compound  symmetry  system  method  result
ordered W₀.₈Mo₀.₂N  Cm  +2% uniaxial deformation along [100]  PBE  a-axis lattice constant 12.86 Å; b-axis lattice constant 2.861 Å; c-axis lattice parameter 5.703 Å; density 14.36 g/cm^3; average nearest-neighbor distance 2.172 Å; d_min(W–first shell) 2.143 Å
Ge₃Y  Cmcm  (001) in-plane biaxial strain of -1%  r2SCAN  a-axis lattice constant 3.984 Å; b-axis lattice constant 20.89 Å; c-axis lattice parameter 3.921 Å; density 6.244 g/cm^3; average nearest-neighbor distance 2.598 Å; d_min(Ge–first shell) 2.460 Å